When InIr7 (space group Fm-3m) is calculated with DFT (r2SCAN), the cell volume per atom is 14.7 Å^3/atom.
We ran r2SCAN+rVV10 on NiSc2Si (space group P21/m) and found that its cell volume per atom is 17.3 Å^3/atom.
When Ge2Ni2Th (102) (space group I4/mmm) (no spin) is calculated with DFT (r2SCAN), the γ_surf is 1.39 J/m².
We ran DFT (r2SCAN) on Li5O5Sb (space group C2/c) and found that its enthalpy of formation is -1.98 eV per atom.
We ran r2SCAN+rVV10 on the (111) surface of RbHgSbSe3 (space group P21/c) and found that its E_vac − E_VBM is 4.98 eV.
When HfMn3 (10-10) (space group P3m1) is calculated with RPBE (remark: on the Hf2Mn side of (10−10), next to Hf and Mn, at a higher saddle than the lowest, with the bond at 1.23 Å), the RPBE transition-state energy for N2 dissociation is -0.249 eV.
When Al6O14Sr5 (space group Cmc21) is calculated with hybrid DFT (HSE06), the calculated smallest direct gap is 5.75 eV, the calculated SOC-corrected band gap is 5.72 eV, the crystallographic density Dx is 3.93 g/cm^3 and the signed distance to the hull of all other phases (positive above) is 24 meV atom⁻¹.
We ran r2SCAN+U on Zn2Co3O8 (space group P63mc) and found that its enthalpy of formation is -1.18 eV per atom.
We ran r2SCAN+rVV10 on Be(i) in As2TeY3 (space group P-3m1) and found that its binding energy for single-Be insertion is -2.35 eV, its ΔV_rel(Be_i) is 4.4 Å³ and its total magnetic moment of the cell with one extra Be atom relative to the pristine cell is 0.00 Bohr magnetons.
We ran DFT (r2SCAN) on Hf2MnSi2 (space group P4/mbm) and found that its cell volume per atom is 16.3 Å^3/atom.
We ran r2SCAN+rVV10 on half-Heusler BiNiYb and found that its cell volume per atom is 22.0 Å^3/atom.
When Cs2F4OTe (010) (space group Cmcm) is calculated with r2SCAN+rVV10, the E_vac − E_VBM is 5.72 eV.
When Ba24O40Sn7Zr (space group I-4m2) is calculated with hybrid DFT (HSE06), the cell volume per atom is 18.5 Å^3/atom.
We ran r2SCAN+rVV10 on AgSr (space group P63/mmc) and found that its enthalpy of formation is -0.18 eV per atom.
When Si7SnZr8 (space group P-1) (compare: mixture) is calculated with DFT (LDA), the volume in the local-density approximation is 17.57 Å^3/atom and the E_f (LDA) is -0.928 eV per atom.
We ran DFT (r2SCAN) on FePt2Cu (space group I4/mmm) and found that its largest local moment is 3.45 Bohr magnetons, its magnetic polarization J is 0.86 T, its magnitude of the spin polarization at the Fermi level is 30 % and its magnetic energy difference ΔE = E_other − EFM (lowest-energy other order) is 108 meV per magnetic atom.
We ran DFT (r2SCAN) on Fe6Ge2Si (space group P-62m) and found that its enthalpy of formation is -0.08 eV per atom.
We ran HSE06+D3 on Ag2GaInTe4 (space group I-4) and found that its cell volume per atom is 30.8 Å^3/atom.
When Be2Te3Zn (010) (space group Cc) is calculated with r2SCAN+rVV10, the E_vac − E_VBM is 5.44 eV.
When Ga3HfNi12 (100) (space group Im-3m) is calculated with DFT (r2SCAN), the γ_surf is 2.26 J/m².
We ran derived from HSE06, and from the study of self-trapping (r2SCAN, with the carrier's self-interaction removed), with any spin-orbit correction on reidite-type HfO4Si and found that its calculated bandgap with any SOC correction, minus the depth of the electron polaron level is 5.09 eV.
We ran DFT (r2SCAN) on Ga2O6Sr3 (001) (space group I4/mmm) (remark: on (001), O next to Sr, H to O and Sr) and found that its H2O dissociation barrier relative to the adsorbed molecule at the DFT level used is 0.15 eV and its transition-state energy for H2O dissociation with the trial's functional is -0.64 eV.
When the (001) surface of Rb2BaTa2O7 (space group I4/mmm) is calculated with DFT (r2SCAN), the γ_surf is 0.16 J/m².
When Fe7Pt (space group Im-3m) is calculated with DFT (r2SCAN), the K0 is 194 GPa.